Simulation summary

| compound | space group | case | theory | T_c (anisotropic, r2SCAN, 0.05 holes/atom) [K] | electron-phonon coupling strength calculated with r2SCAN at a hole concentration of 0.05 per atom | logarithmic average phonon frequency ω_log at 0.05 holes per atom in r2SCAN [meV] |
|---|---|---|---|---|---|---|
| orthorhombic MgBCH | Pmn2₁ | carriers: holes, per-atom: 0.05 | r2SCAN | 34.2 | 0.68 | 65.7 |